{"formula": "CsMnO4 (caesium permanganate)", "sg": "I41/amd", "case": "nonmagnetic calculation", "xc": "DFT (r2SCAN)", "mass density [g/cm3]": 3.64, "cohesive energy (E_coh) [eV atom⁻¹]": 4.14, "measured": "CsMnO4 (Pnma): density 3.6 g/cm³"}
{"formula": "CaCuGe", "sg": "P63/mmc", "case": "nonmagnetic calculation", "xc": "DFT (r2SCAN)", "mass density [g/cm3]": 4.73, "cohesive energy (E_coh) [eV atom⁻¹]": 3.77, "N(E_F) [per eV per atom]": 1.02}